- YAc(CN₂)₃ [R3]: DFT-r2SCAN electron effective mass in the ab plane 2.4 mₑ, conduction-band effective mass along c 0.84 mₑ
- C₂H₆O₆S₂Zn [Cc]: r2SCAN+rVV10 electron effective mass along a direction 10° from [100] 0.94 mₑ, b-axis electron effective mass 1.0 mₑ, electron effective mass in a direction tilted 10 degrees from the perpendicular to the ab plane 4.0 mₑ
- K4Bi2O5 [P-1]: DFT-r2SCAN electron effective mass along a direction 18° from [111] 1.1 mₑ, electron effective mass along a direction 17° from [100] 2.0 mₑ, electron effective mass along a direction 14° from [11̄1] 3.7 mₑ
- Rb₂KAgO₂ [Pnnm]: r2SCAN+rVV10 me*[100] 0.71 mₑ, b-axis electron effective mass 0.73 mₑ, conduction-band effective mass along c 0.84 mₑ